Calculated properties

[Boltzmann transport at a constant relaxation time (r²SCAN's bands fitted to HSE06's, with spin-orbit coupling)] MgZn3Te4 (space group I-42m), temperature: 900, bands: hse06, doping: 19: Seebeck coefficient at 900 K and a hole concentration of 10¹⁹ cm⁻³ in the constant relaxation time approximation = 430 uV/K, m*_cond (10¹⁹ holes/cm³, 900 K) = 0.63 m_0, complexity factor at 900 K under 10¹⁹ cm⁻³ hole doping = 1.9, power factor S²σ at optimal hole doping at 900 K for a relaxation time of 10 fs = 33.4 μW/(cm K²), p-type PF_max (best axis, 900 K, τ = 10 fs) = 33.4 μW/(cm K²), p-type PF_best/PF_worst at 900 K and the optimal doping for the best axis = 1.0
[Boltzmann transport at a constant relaxation time (r²SCAN's bands fitted to HSE06's, with spin-orbit coupling)] Cu₃Au₃Ta₂Te₈ (space group R3m, rhombohedral), temperature: 900, bands: hse06, doping: 19: Seebeck coefficient at 900 K and a hole concentration of 10¹⁹ cm⁻³ in the constant relaxation time approximation = 416 uV/K, m*_cond (10¹⁹ holes/cm³, 900 K) = 0.63 m_0, complexity factor at 900 K under 10¹⁹ cm⁻³ hole doping = 1.6, power factor S²σ at optimal hole doping at 900 K for a relaxation time of 10 fs = 27.5 μW/(cm K²), p-type PF_max (best axis, 900 K, τ = 10 fs) = 30.4 μW/(cm K²), p-type PF_best/PF_worst at 900 K and the optimal doping for the best axis = 1.4
[Boltzmann transport at a constant relaxation time (r²SCAN's bands fitted to HSE06's, with spin-orbit coupling)] Li₃Sr₂NbP₄ (space group P3̄m1, trigonal), temperature: 900, bands: hse06, doping: 19: Seebeck coefficient at 900 K and a hole concentration of 10¹⁹ cm⁻³ in the constant relaxation time approximation = 451 uV/K, m*_cond (10¹⁹ holes/cm³, 900 K) = 0.73 m_0, complexity factor at 900 K under 10¹⁹ cm⁻³ hole doping = 1.9, power factor S²σ at optimal hole doping at 900 K for a relaxation time of 10 fs = 32.2 μW/(cm K²), p-type PF_max (best axis, 900 K, τ = 10 fs) = 35.5 μW/(cm K²), p-type PF_best/PF_worst at 900 K and the optimal doping for the best axis = 1.2
[Boltzmann transport at a constant relaxation time (r²SCAN's bands fitted to HSE06's, with spin-orbit coupling)] CdZnAs₄ (space group P4₁, tetragonal), temperature: 900, bands: hse06, doping: 19: Seebeck coefficient at 900 K and a hole concentration of 10¹⁹ cm⁻³ in the constant relaxation time approximation = 486 uV/K, m*_cond (10¹⁹ holes/cm³, 900 K) = 1.53 m_0, complexity factor at 900 K under 10¹⁹ cm⁻³ hole doping = 0.9, power factor S²σ at optimal hole doping at 900 K for a relaxation time of 10 fs = 19.6 μW/(cm K²), p-type PF_max (best axis, 900 K, τ = 10 fs) = 24.2 μW/(cm K²), p-type PF_best/PF_worst at 900 K and the optimal doping for the best axis = 1.4
[Boltzmann transport at a constant relaxation time (r²SCAN's bands fitted to HSE06's, with spin-orbit coupling)] Sr₃SnI₂ (space group C2/m, monoclinic), temperature: 900, bands: hse06, doping: 19: Seebeck coefficient at 900 K and a hole concentration of 10¹⁹ cm⁻³ in the constant relaxation time approximation = 260 uV/K, m*_cond (10¹⁹ holes/cm³, 900 K) = 1.60 m_0, complexity factor at 900 K under 10¹⁹ cm⁻³ hole doping = 0.8, power factor S²σ at optimal hole doping at 900 K for a relaxation time of 10 fs = 15.6 μW/(cm K²), p-type PF_max (best axis, 900 K, τ = 10 fs) = 22.9 μW/(cm K²), p-type PF_best/PF_worst at 900 K and the optimal doping for the best axis = 16.6
[Boltzmann transport at a constant relaxation time (r²SCAN's bands fitted to HSE06's, with spin-orbit coupling)] In3S2 (space group C2/m), temperature: 900, bands: hse06, doping: 19: Seebeck coefficient at 900 K and a hole concentration of 10¹⁹ cm⁻³ in the constant relaxation time approximation = 430 uV/K, m*_cond (10¹⁹ holes/cm³, 900 K) = 0.83 m_0, complexity factor at 900 K under 10¹⁹ cm⁻³ hole doping = 1.2, power factor S²σ at optimal hole doping at 900 K for a relaxation time of 10 fs = 26.4 μW/(cm K²), p-type PF_max (best axis, 900 K, τ = 10 fs) = 44.7 μW/(cm K²), p-type PF_best/PF_worst at 900 K and the optimal doping for the best axis = 2.9
[Boltzmann transport at a constant relaxation time (r²SCAN's bands fitted to HSE06's, with spin-orbit coupling)] Sr₇Sn₂Bi₂ (space group R3̄m, rhombohedral), temperature: 900, bands: hse06, doping: 19: Seebeck coefficient at 900 K and a hole concentration of 10¹⁹ cm⁻³ in the constant relaxation time approximation = 497 uV/K, m*_cond (10¹⁹ holes/cm³, 900 K) = 5.25 m_0, complexity factor at 900 K under 10¹⁹ cm⁻³ hole doping = 0.4, power factor S²σ at optimal hole doping at 900 K for a relaxation time of 10 fs = 12.8 μW/(cm K²), p-type PF_max (best axis, 900 K, τ = 10 fs) = 16.4 μW/(cm K²), p-type PF_best/PF_worst at 900 K and the optimal doping for the best axis = 3.0
[Boltzmann transport at a constant relaxation time (r²SCAN's bands fitted to HSE06's, with spin-orbit coupling)] Zn₄SbAsI₂ (space group I4̄2m, tetragonal), temperature: 900, bands: hse06, doping: 19: Seebeck coefficient at 900 K and a hole concentration of 10¹⁹ cm⁻³ in the constant relaxation time approximation = 508 uV/K, m*_cond (10¹⁹ holes/cm³, 900 K) = 0.78 m_0, complexity factor at 900 K under 10¹⁹ cm⁻³ hole doping = 3.3, power factor S²σ at optimal hole doping at 900 K for a relaxation time of 10 fs = 67.8 μW/(cm K²), p-type PF_max (best axis, 900 K, τ = 10 fs) = 86.6 μW/(cm K²), p-type PF_best/PF_worst at 900 K and the optimal doping for the best axis = 2.8